Simulation summary

Compound, Case, Functional, Remark, Result
α-CaF₂, C interstitial defect, DFT-HSE06, a lower state may be missing; this method missed its lab check on levels, ZPL (h⁺ capture at q = 0) 4.81 eV; Franck-Condon shift d_FC for capture of a hole by a center of charge 0 3.14 eV; peak photon energy emitted if hole capture by the 0 charge state is radiative 1.67 eV; emission linewidth at room temperature for hole capture by the 0 charge state 1.10 eV
amorphous InGaZnO4 with 6.9 OH per nm², "Zr atom (bonded to 4 N, and to O of the surface) of intact adsorbed Zr(NMe2)4, coverage 0.86 per nm²", HSE06 ΔSCF on r²SCAN+rVV10 geometries, "not checked against measurements; one small patch, and a learned potential made the glass; the surface is metastable, as it has a lower form; at best metastable, as a reacted form is lower; less sure for a transition metal in a compound", core-level Zr 3d5/2 binding-energy shift (relative to Zr bonded to 4 N in gaseous Zr(NMe2)4) 0.27 eV
gas-phase addition TS for WOF₄ + H₂ → WH(OH)F₄, singlet path, ωB97X-D3(BJ), -, length of the breaking H–H bond 1.13 Å; breaking-bond H-H bond order (Mayer) 0.32; W-H distance (forming bond) 1.87 Å; Mayer bond index for the forming W-H bond 0.62; H-O distance (forming bond) 1.20 Å; Mayer bond index for the forming H-O bond 0.43
CH₂C(CH)OH* dissociation to CH₂C(CH)O* + H* at the (101̄1) surface of ruthenium, -, optB88-vdW//rev-vdW-DF2, not checked against measurements, reaction energy at infinite separation of the adsorbed species -0.55 eV